When monoclinic SnTlLiSe₂ (space group C2/m) is calculated with r2SCAN+rVV10, the nearest neighbours (Li–Se) is 2.51 Å, the nearest neighbours (Sn–Se) is 2.69 Å and the nearest neighbours (Tl–Se) is 3.12 Å.
We ran r2SCAN+rVV10 on triclinic C₂₄H₃₄N₄NiS₄ (space group P1̄) and found that its nearest neighbours (H–C) is 1.08 Å, its nearest neighbours (N–C) is 1.32 Å, its nearest neighbours (C–C) is 1.39 Å, its nearest neighbours (C–S) is 1.71 Å and its nearest neighbours (Ni–S) is 2.19 Å.
When monoclinic NpCuO₄ (space group P2₁/c) is calculated with r2SCAN+U, the nearest neighbours (Np–O) is 1.88 Å and the nearest neighbours (Cu–O) is 1.93 Å.
We ran DFT-r2SCAN on tetragonal Ga₅MnSc (space group P4/mmm) and found that its nearest neighbours (Mn–Ga) is 2.50 Å, its nearest neighbours (Ga–Ga) is 2.72 Å and its nearest neighbours (Sc–Ga) is 2.89 Å.
We ran DFT-r2SCAN on monoclinic Zn₃Ta₄Y₂N₃ (space group C2/c) and found that its nearest neighbours (Ta–N) is 2.12 Å, its nearest neighbours (Y–N) is 2.41 Å and its nearest neighbours (Zn–Zn) is 2.76 Å.
We ran r2SCAN+rVV10 on monoclinic YTbNBr₃ (space group C2/m) and found that its nearest neighbours (Y–N) is 2.23 Å, its nearest neighbours (Tb–N) is 2.32 Å, its nearest neighbours (Y–Br) is 2.88 Å and its nearest neighbours (Tb–Br) is 2.94 Å.
We ran r2SCAN+rVV10 on trigonal calcium phosphide (Ca₃P₂) (space group P3̄m1) and found that its nearest neighbours (Ca–P) is 2.80 Å.
We ran r2SCAN+U on hexagonal KUO₅C (space group P6₃/mmc) and found that its nearest neighbours (C–O) is 1.28 Å, its nearest neighbours (U–O) is 1.83 Å and its nearest neighbours (K–O) is 3.04 Å.